r2SCAN+rVV10 run on lanthanum cobalt iridium germanide LaCoIrGe2 (space group I-4m2, no. 119) finished: density of states within about 0.2 eV of the Fermi level = 0.418 states/eV per atom
PBEsol run on barium platinum phosphide Ba4PtP, (001)-oriented film, roughly 10 angstroms thick, using the ordered phase's crystallographic axes finished: density of states within about 0.2 eV of the Fermi level = 0.947 states/eV per atom
HSE06 run on intermetallic CaCuSn(10-10) surface (space group P-62m, no. 189), thickness t = 6.4 Å finished: density of states within about 0.2 eV of the Fermi level = 0.512 states/eV per atom
BLYP run on intermetallic BaAg2Al, (11-20)-oriented film, ~11 Å thick, indexed on the ordered crystal's axes, outermost Ag replaced by Au finished: density of states within about 0.2 eV of the Fermi level = 0.709 states/eV per atom
r2SCAN+rVV10 run on intermetallic LaCoAl(1 0 0) surface (space group P2_1/c, no. 14), thickness t = 9.4 Å finished: density of states within about 0.2 eV of the Fermi level = 0.773 states/eV per atom
rev-vdW-DF2 run on intermetallic Mg2Sc3Pd4(0001) surface (space group P-3m1, no. 164), thickness t = 8.7 Å finished: density of states within about 0.2 eV of the Fermi level = 0.725 states/eV per atom
HSE06 run on titanium tungsten boride Ti2WB2 (space group P4/mbm, no. 127), (1 0 0) surface plane, thickness t = 12.0 Å finished: density of states within about 0.2 eV of the Fermi level = 0.362 states/eV per atom
HSE06 run on Ni3Sn-type AlLa3 (space group P6_3/mmc, no. 194) finished: density of states within about 0.2 eV of the Fermi level = 0.894 states/eV per atom